{"compound": "ScIn2Al", "space_group": "P4/mmm", "system": "same cell size and shape as YIn2Al", "method": "r2SCAN", "remark": "doubtful", "⟨vF⟩ [10⁵ m/s]": 5.983}